According to B3LYP-D4/C-PCM, the second intermediate in the aqueous cleavage of the Si-O bond of Si(OH)F2-OH by H3PO4 with H3O⁺ (3 further explicit waters, etchant at 1 mol/L, its parts already together, associative path; at this point: adduct) has a Si-O distance (bond to the leaving group) of 1.864 Å.
At the B3LYP-D4/C-PCM level, the second intermediate along the reaction coordinate for Si–O cleavage by OH⁻ in water (SiO2 modeled as a SiF3-OSiH3 cluster) (4 further explicit waters, etchant at 1 mol/L, associative path; at this point: adduct) shows a Si-O distance (bond to the leaving group) of 1.751 Å.
According to ωB97X-D3(BJ), the Si(OCH3)4···HCOOH precursor complex on the gas-phase protolysis pathway to Si(OCH3)3(OCHO) + CH3OH (singlet spin state) has a Si-O distance (bond that the reaction breaks) of 1.65 Å, a Si-O Mayer bond order (bond that the reaction breaks) of 1.08, a H-O distance (bond that the reaction breaks) of 1.00 Å, a H-O Mayer bond order (bond that the reaction breaks) of 0.91, a Si-O distance (bond that the reaction forms) of 3.79 Å and a Si-O Mayer bond order (bond that the reaction forms) of 0.00.
At the B3LYP-D4/C-PCM level, the aqueous Si–O cleavage intermediate of SiF3-OSi(OH)3 (cluster model for SiO2) with F⁻ as the attacking species (no further explicit waters, etchant at 1 mol/L, associative path; at this point: adduct) shows a Si-O distance (bond to the leaving group) of 1.650 Å.
At the ωB97X-D3(BJ) level, the product complex of the gas-phase ligand exchange Co(acac)2 + SiH2I2 → Co(acac)I + SiH2IOC(CH3)(CHC(CH3)(O)) (quartet; acac: acetylacetonate) shows a Si-O distance (bond that the reaction forms) of 1.71 Å and a Si-O Mayer bond order (bond that the reaction forms) of 1.61.
At the B3LYP-D4/C-PCM level, the aqueous first transition state for cleaving the Si-O bond of SiH2(GeH3)-OH (a SiGe cluster) by acid hydrolysis involving H3O⁺ (3 further explicit waters, etchant at 1 mol/L, associative path; at this point: Si-O forms and H transfer) shows a Si-O distance (bond to the leaving group) of 1.746 Å, a magnitude of the imaginary frequency of 430 cm-1, a Si-O distance (forming bond) of 2.585 Å and an angle between the forming bond and the bond to the leaving group of 173 degrees.
According to B3LYP-D4/C-PCM, the transition state of the first step in aqueous-phase Si-O cleavage of the SiO2 model compound Si(OSiH3)3-OSiH3 by H3PO4 plus H3O⁺ (3 further explicit waters, etchant at 1 mol/L, its parts already together, associative path; at this point: Si-O forms and 2 H transfers) has a Si-O distance (bond to the leaving group) of 1.818 Å, a magnitude of the imaginary frequency of 461 cm-1, a Si-O distance (forming bond) of 1.885 Å and an angle between the forming bond and the bond to the leaving group of 177 degrees.
At the B3LYP-D4/C-PCM level, the first transition state in the aqueous cleavage of the Si-O bond of Si-OH at a bridgehead of the cage Si(OSiH2O)3SiH (a cluster model of SiO2) by water (helped by H3PO4) (3 further explicit waters, etchant at 1 mol/L, associative path; at this point: Si-O forms) shows a Si-O distance (bond to the leaving group) of 1.643 Å, a magnitude of the imaginary frequency of 114 cm-1, a Si-O distance (forming bond) of 2.332 Å and an angle between the forming bond and the bond to the leaving group of 79 degrees.